Simulation summary

- Ru_Al at the Σ5 (310)[001] STGB of CsCl-type RhAl, solute concentration at the boundary of 1 atom/0.84 nm²: GGA-PBEsol (remark: not checked against measurements; a lower, rearranged form isn't counted) ΔE_seg for the lowest-energy segregation site, bulk RhAl substitutional reference (negative = attractive) -1.17 eV